{"formula": "Sr2H2Po", "sg": "I4/mmm", "xc": "r²SCAN", "density of states effective mass for electrons [m0]": 0.67, "NC (300 K) [cm^-3]": 1.4e+19, "energy separation to the next conduction band [eV]": 1.31, "effective mass of holes [m0]": 0.56, "mdh* [m0]": 4.5, "hole effective density of states (Nv) at 300 K [cm^-3]": 2.4e+20}
{"formula": "Ba2SrOs3O12", "sg": "R-3m", "xc": "r²SCAN", "E_f [eV/atom]": -1.9}
{"formula": "Sc3Au4Si2", "sg": "C2/m", "xc": "r²SCAN", "cell volume per atom [Å³/atom]": 18}
{"formula": "Fr3GaO3", "sg": "C2/m", "xc": "HSE06", "theoretical bandgap [eV]": 3.5}
{"formula": "C5H11Cl2NO2PtS", "sg": "P1", "xc": "r2SCAN+rVV10", "N 2p electron count per atom (filled states)": 3.9, "centroid of the occupied N 2p PDOS (E_VBM = 0) [eV]": -6.67, "H 1s electron count per atom (filled states)": 0.6, "centroid of the occupied H 1s PDOS (E_VBM = 0) [eV]": -6.00, "Pt 5d electron count per atom (filled states)": 8.6, "centroid of the occupied Pt 5d PDOS (E_VBM = 0) [eV]": -1.64}
{"formula": "C20H30Li2N2O12", "sg": "P-1", "xc": "HSE06", "theoretical Eg (direct) [eV]": 3.14, "theoretical energy gap including spin-orbit interaction [eV]": 3.14}
{"formula": "Sc2Mg3Ag4", "sg": "P-3m1", "xc": "r²SCAN", "imaginary part of the dielectric constant due to interband transitions at 0.5 eV": 93, "imaginary part of the dielectric constant due to interband transitions at 0.75 eV": 49, "imaginary part of the dielectric constant due to interband transitions at 1 eV": 32, "imaginary part of the dielectric constant due to interband transitions at 1.25 eV": 19, "imaginary part of the dielectric constant due to interband transitions at 1.5 eV": 14, "imaginary part of the dielectric constant due to interband transitions at 2 eV": 9.2}
{"formula": "La2CuGaAl6", "sg": "P4mm", "xc": "r²SCAN", "imaginary part of the dielectric constant due to interband transitions at 0.5 eV": 92, "imaginary part of the dielectric constant due to interband transitions at 0.75 eV": 53, "imaginary part of the dielectric constant due to interband transitions at 1 eV": 49, "imaginary part of the dielectric constant due to interband transitions at 1.25 eV": 40, "imaginary part of the dielectric constant due to interband transitions at 1.5 eV": 31, "imaginary part of the dielectric constant due to interband transitions at 2 eV": 27}